First-principles data

When substitutional Ir (Ir_Ge) in diamond-cubic Ge (space group Fd-3m) (lowest-energy structure taken separately for each charge) is calculated with DD-r2SCAN (remark: the spin is unsure), the relaxation volume in charge state -1 with the Fermi level at the valence band maximum is -2.8 Å³, the relaxation volume in charge state -1 with the Fermi level at the conduction band minimum is -10.5 Å³, the minimum dE_f/dε over defect orientations for biaxial tensile strain in the (001) plane, q = -1, EF at the VBM is -54 meV/%, the upper bound over defect orientations of the formation energy change per unit tensile biaxial strain in the (001) plane, charge -1, Fermi level at VBM is 52 meV/%, the rate of change of the formation energy with uniaxial-stress tensile strain along [110], q = -1, Fermi energy at the valence band edge, lowest value over orientations is -104 meV/% and the upper limit over orientations of the formation energy vs. tensile strain slope, uniaxial stress along [110], charge -1, Fermi energy at the valence band edge is 51 meV/%.
We ran rev-vdW-DF2 on the band of the rock of CH3 bonded to In and Mo (mixed with the Mo-C stretch of CH3 bonded to In and Mo; the lower in wavenumber of 2 such; one mode per cell) at the reacting site after the step InMe3 → InMe2* + Me* on Mo(110) with no preadsorbed species (1.1 nm² per periodic cell) (remark: such values missed their lab check in r2SCAN+rVV10; the product may have lower forms) and found that its harmonic vibrational frequency is 467 cm^-1.
When calcium-doped wurtzite ZnS (4.17% of cation sites) (zero stress, one Zn46Ca2S48 special quasirandom structure (SQS)) is calculated with HSE (remark: not checked against measurements), the a-axis lattice parameter is 3.862 angstrom and the c-axis length is 6.307 angstrom.
We ran HSE06 on r2SCAN geometries on an O atom (bonded to 1 Ga and 2 Zn at 1.79 to 1.94 Å) in a-InGaZnO (In:Ga:Zn = 1:3:6) (defect-free, melt-quenched sample 6) (remark: such values missed their lab check; a learned potential made the glass) and found that its ¹⁷O C_Q is -4.35 MHz.
We ran RPBE on r2SCAN+rVV10 geometries on one V atom on free-standing monolayer 1H-MoSe2 with a vacancy of one Mo and three of its Se neighbours (cut from the upper face) (remark: not checked against measurements; leaving the opening costs more) and found that its penetration barrier from above, relative to the landing site is 0.80 eV and its penetration barrier from below, relative to the landing site is 0.80 eV.
When Zr incorporated on the Hf sublattice next to Sr incorporated on the Hf sublattice (Zr_Hf–Sr_Hf) in m-HfO2 (defect charge -1, electron spin 1/2, point symmetry ~C1) is calculated with PBEsol on HSE06 geometries, the total spin population on the Hf atoms is -0.01 electrons, the total spin population on the O atoms is 1.00 electrons, the total spin population on the Sr atoms is 0.02 electrons and the total spin population on the Zr atoms is 0.00 electrons.
When GaN with dual cation substitution by Mg (16.7%) and Ta (8.33%) in the layered-hexagonal (h-BN-type) phase, layers held planar (zero stress, one Ga36Mg8Ta4N48 special quasirandom structure (SQS)) is calculated with r2SCAN+rVV10, the average QTAIM atomic charge of Ga is 1.70 e, the average QTAIM atomic charge of Mg is 1.71 e, the average QTAIM atomic charge of Ta is 2.55 e and the average QTAIM atomic charge of N is -1.77 e.
We ran rev-vdW-DF2 on SiH3CH3 adsorbed on Co/Si-terminated CoSi(100) precovered with 13.7 Si per nm² (1.17 nm² cell) and found that its C–H bond distance in the adsorbate is 1.10 angstrom, its C–Si bond distance in the adsorbate is 1.88 angstrom and its Si–H bond distance in the adsorbate is 1.50 angstrom.
When an interstitial O2 molecule in amorphous In-Ga-Zn oxide (In:Ga:Zn = 1:1:2) (mean over sites beside voids) is calculated with HSE06 (relaxed in HSE06) (remark: a learned potential made the glass; not checked against measurements; it may sooner change its charge at most sites; a lower hop is often missed; one hop doesn't show how mobile it is; the sites that gave a value needn't be typical), the E_mig of the lowest-barrier single jump of O2 at q = 0 is 1.79 eV.
We ran GGA-PBEsol on Mn occupying Sc sites at the coincidence-lattice interface of Al3Sc(111) against Ti-terminated TiN(111) (one solute per 0.87 nm² of interface, lattice-matched at 1:4 surface cells with a 0° twist, mismatch strain of -3.4% and -3.4% taken up by TiN) (remark: the same calculation in r2SCAN missed its lab check; an idealized interface, with no sites tried inside the TiN; the conductor would break within itself first) and found that its solute-induced change in the work of separation per solute atom in the Rice-Wang model, solute on the Al3Sc side after fracture (negative = embrittling) is 0.22 eV.
When the surface dissociation step C2H2(ad) → 2 CH(ad) on iridium(100) is calculated with RPBE//rev-vdW-DF2 (remark: not checked against measurements), the energy change of the surface reaction, each species adsorbed on its own is -0.44 eV.
When an isolated Al adatom at an Zn-alloyed B-type step edge on Al(111) (Zn in alternate edge sites) is calculated with transition-state theory on RPBE with r2SCAN+rVV10's prefactor (remark: the same calculation in r2SCAN+rVV10 missed its lab check on barriers; the adatom is metastable, as it's lower once it enters or rearranges the surface; the added element's arrangement is assumed), the k_edge per path for hopping along the step foot (T = 25 °C) is 1.2e+07 s⁻¹, the k_edge per path for hopping along the step foot (T = 100 °C) is 1.5e+08 s⁻¹, the k_edge per path for hopping along the step foot (T = 250 °C) is 2.7e+09 s⁻¹ and the k_edge per path for hopping along the step foot (T = 400 °C) is 1.3e+10 s⁻¹.
When an orthorhombic (Pca2_1) ZrO2(001) ferroelectric capacitor with Mo(110) electrodes at zero bias (8 cation planes thick, bcc Mo strained to fit the film, abrupt single-domain model, polarization counted from cubic fluorite, with 1/2 F added for each outermost cation at its top interface, polarized toward the top interface, at the interface that the polarization points toward) is calculated with r2SCAN+rVV10 (remark: not checked against measurements), the areal number density of film O to electrode Mo contacts is 11.3 per nm², the shortest O(film)–Mo(electrode) distance is 2.06 angstrom, the average O–Mo contact length (O in the film, Mo in the electrode) is 2.15 angstrom, the areal number density of film F to electrode Mo contacts is 1.3 per nm², the shortest F(film)–Mo(electrode) distance is 2.47 angstrom and the average F–Mo contact length (F in the film, Mo in the electrode) is 2.47 angstrom.
When the H3PO4-assisted hydrolysis of the Si–Si bond in the silicon cluster model SiH(OH)2-SiH3 in aqueous solution (explicit solvation by 3 extra waters, 1 molar etchant, direct channel, not via an adduct) is calculated with ωB97M-V/SMD//B3LYP-D4 (remark: this method missed its lab check), the reactant-complex free energy at 25 °C, referenced to the free reactants is 22.5 kJ mol⁻¹, the G(TS) − G(separated reactants) at 25 °C for forming Si-O, breaking Si-Si and transferring 2 H is 102.3 kJ mol⁻¹ and the G(product complex) − G(separated reactants) at 25 °C is -95.4 kJ mol⁻¹.
When an O atom (bonded to 2 Al at 1.68 to 1.70 Å with an angle of 164°; 3.0 Å from the defect's centre; 4.8 Å into the amorphous Al2O3 from the interface) at an O vacancy with added 2 H (charge 0; 2.2 Å into the amorphous Al2O3 from the interface) in a stack of a-Al2O3/a-SiO2 stack is calculated with r2SCAN ΔSCF on HSE06 geometries (remark: atoms' shifts narrowly missed their lab check; one small model of the interface), the O 1s core-level shift relative to the same atom in the defect-free structure is -0.09 eV.
When the aqueous cleavage of the Hf-O bond of Hf(OH)3-OAl(OH)2(H2O) (a cluster model of doped or mixed HfO2) by H3PO4 (3 further explicit waters, etchant at 1 mol/L, a path on which the metal first binds the new group) is calculated with ωB97M-V/SMD//B3LYP-D4 (remark: this method missed its lab check; includes the metal's uptake of water; the metal may hold too few waters; forms with a further bridge, which can be much lower, were left out), the reactant-complex free energy at 25 °C, referenced to the free reactants is -91.2 kJ mol⁻¹, the ΔG of TS1 for Hf-O bond formation at 25 °C with respect to the separate reactants is -67.7 kJ mol⁻¹, the free energy at 25 °C of the intermediate with the bond unbroken and a new non-aqua ligand on the metal centre, relative to the isolated reactants is -123.5 kJ mol⁻¹, the relative free energy of TS2 at 25 °C (Hf-O cleavage, separated reactants taken as zero) is -81.9 kJ mol⁻¹ and the G(product complex) − G(separated reactants) at 25 °C is -119.2 kJ mol⁻¹.
When interstitial Co in amorphous GeSe (charge state 0, averaged over the lowest-energy site in each cell) is calculated with PBEsol on r2SCAN geometries (remark: not checked against measurements; a learned potential made the glass; an electronic state is unsure), the solution energy with bulk cobalt as the reference state is -0.19 eV and the solution energy relative to a free cobalt atom is -6.01 eV.
When diffusion of the pair of substitutional B and a vacancy on Si sites in bulk C11b MoSi2 is calculated with GGA-PBEsol (remark: not checked against measurements), the migration energy (Em) is 0.61 eV.
When a surface Zr atom (bonded to 6 O and H; 1.8 Å below the adsorbate-free surface's top heavy atom) beside intact adsorbed SiH2(NHtBu)2 on hydroxylated (-111) surface of monoclinic ZrO2 with 4.5 bridging OH groups per nm² (adsorbed at an areal density of 0.75/nm²) is calculated with r2SCAN+rVV10 (remark: a bond of the surface opens), the smallest bond length d(Zr–O) is 2.06 angstrom, the maximum Zr–O bond length is 2.18 angstrom and the bonded Zr–H distance is 2.14 angstrom.
We ran r²SCAN on an O atom (bonded to 2 Ga and 1 Zn; 3.22 Å from the defect) at an O vacancy (charge 0; the missing O was bonded to 1 In, 1 Ga and 1 Zn; nearest metals Zn at 1.5 Å, Ga at 1.7 Å, In at 2.5 Å, In at 3.1 Å and Ga at 3.4 Å) in a-InGaZnO (In:Ga:Zn = 3:2:1) (remark: such values missed their lab check; a learned potential made the glass) and found that its ¹⁷O C_Q is 4.14 MHz and its EFG asymmetry parameter η is 0.68.
When an extra Ir atom in amorphous Zr2Al2O7 (charge 0, mean over cells' lowest sites) is calculated with PBEsol on r2SCAN geometries (remark: not checked against measurements; a learned potential made the glass), the solution energy with bulk iridium as the reference state is 4.17 eV and the solution energy relative to a free iridium atom is -4.20 eV.
When polar Pca2₁ HfO2 with cation-site fractions of 6.25% La and 6.25% Nb (film orientation (001), biaxial strain 0%, one Hf28La2Nb2O64 SQS, switching path: uniform, polar ↔ spacer layer swap) is calculated with r2SCAN+rVV10, the average relative displacement of anions and cations on polarization reversal is 0.561 angstrom and the path-averaged dynamical charge of the anion is -1.96 e.
We ran ωB97M-V/SMD//B3LYP-D4 on neutral hydrolysis in water of the Ge–O bond in the Ge silicate cluster model GeF3–OSi(OH)3 (3 additional explicit water molecules, pure water, associative mechanism) (remark: this method missed its lab check) and found that its electronic energy change on forming the reactant complex from the isolated reactants is -49.2 kJ mol⁻¹, its electronic energy of TS1 (Ge–O bond formation) relative to the isolated reactants is -45.3 kJ mol⁻¹, its electronic energy of INT1 (adduct) relative to the isolated reactants is -98.0 kJ mol⁻¹, its second-transition-state electronic energy ΔE measured from the isolated reactants (Ge–O bond making) is -81.2 kJ mol⁻¹, its electronic energy of the second intermediate (adduct) relative to the isolated reactants is -127.1 kJ mol⁻¹ and its electronic energy of TS3 (2 H transfers) relative to the separated reactants is -85.0 kJ mol⁻¹.
When wurtzite-type AlN containing O at 6.25% of anion sites and charge-balancing cation vacancies at 2.08% of cation sites ((0001) film at -1% biaxial strain, Al47N45O3 cell, lowest unconstrained path found for polarization reversal in 48 formula units) is calculated with HSE06 on r2SCAN+rVV10 geometries, the computed VBM–CBM gap (at the transition state) is 4.82 eV.
We ran LAK on H at the position of one O atom in amorphous HfO2 between Ru(0001) electrodes (in the a-HfO2 dielectric, 9.0 Å from the terminating plane of the electrode at interface 1, first shell of 3 Hf, density per area 10.5×10¹³ cm⁻²) (remark: one site in one model; includes another atom's leaving its site; another charge is nearly as low) and found that its charge state at the electrode Fermi level is 1 e, its change in the electrode's Bader electron count caused by the defect is 0.41 and its atoms-in-molecules (AIM) net charge on the hydrogen atom is -0.63 e.
We ran B3LYP-D4/C-PCM on the second transition state in the aqueous cleavage of the Ga-N bond of GaF2(H2O)-NHGa(OH)2(H2O) (a cluster model of GaN) by H2O2 (keeping its O-O bond) (3 further explicit waters, etchant at 1 mol/L, a path on which the metal first binds the new group; at this point: Ga-N breaks) and found that its Ga–N distance to the leaving group is 3.059 angstrom and its unsigned wavenumber of the imaginary mode is 119 cm^-1.
When an added F atom (bonded to 2 Al at 1.78 to 1.87 Å with an angle of 132°; 1.8 Å into the amorphous Al2O3 from the interface) at an O vacancy with added F (charge +1; 1.8 Å into the amorphous Al2O3 from the interface) in a stack of a-Al2O3/a-In3GaZn2O8 stack is calculated with PBEsol ΔSCF on HSE06 geometries (remark: atoms' shifts narrowly missed their lab check; one small model of the interface; includes a wider rearrangement of the stack), the core-level F 1s binding energy (on a scale that puts the mean O 1s line of the amorphous Al2O3 at 531 eV, calibrated to one measured line of each element) is 686.81 eV.
We ran r²SCAN on Mg on Ni's site in amorphous Ni50Zr50 (mean over sites) (remark: this method missed its lab check; a learned potential made the glass; only 1 site gave a value; sites were chosen for an easy hop of the host's atom) and found that its relative activation energy for vacancy hopping vs Ni (barrier difference less binding) is -0.61 eV.
We ran r²SCAN on interstitial Be in amorphous W2C (starting positions at the largest voids, after relaxation, mean over sites) (remark: a learned potential made the glass) and found that its m_Be at the transition state (TS) of the lowest-barrier hop is 0 Bohr magnetons and its nearest-neighbour distance of Be at the saddle point of the lowest-barrier hop is 1.88 angstrom.
When the insertion RhCl3(g) + SiF2(g) → Rh(SiClF2)Cl2(g) is calculated with collision theory for hard spheres 5 Å across (remark: not checked against measurements; no saddle was found, and the real rate may be far lower; needs a change of spin, so may be far slower; may be far slower at low pressure), the upper bound on log10(k∞/cm³ molecule⁻¹ s⁻¹) on the singlet surface at 100 °C is -9.5, the upper bound on log10(k∞/cm³ molecule⁻¹ s⁻¹) on the singlet surface at 200 °C is -9.5, the upper bound on log10(k∞/cm³ molecule⁻¹ s⁻¹) on the singlet surface at 300 °C is -9.4 and the upper bound on log10(k∞/cm³ molecule⁻¹ s⁻¹) on the singlet surface at 400 °C is -9.4.
We ran r2SCAN-D4/SMD//B3LYP-D4 on Hf–O bond cleavage by F⁻ in the hafnium silicate cluster model HfF3-OSi(OH)3 in aqueous solution (3 added explicit waters, c(etchant) = 1 mol/L, via initial addition of the new group to the metal) (remark: this method missed its lab check; the change with temperature is unreliable; the metal has fewer neighbors than in many solids, so may react far more easily than its film; the metal may hold too few waters; ωB97M-V's barriers on metals are below measured ones; forms with a further bridge, which can be much lower, were left out) and found that its log10 of the reaction rate per bond in 1/s from the Eyring equation at 80 °C with 1 M etchant is 5.4.
We ran optB88-vdW//rev-vdW-DF2 on CH3CH(CH3)NCCH2* dissociating to CH3C(CH3)NCCH2* + H* on Al/Cu-terminated η2-CuAl(001) (b < c < a) (remark: the same calculation in rev-vdW-DF2 missed its lab check) and found that its Ea from the adsorbed reactant is 0.91 eV and its apparent activation barrier, referenced to the gas-phase reactant is -1.95 eV.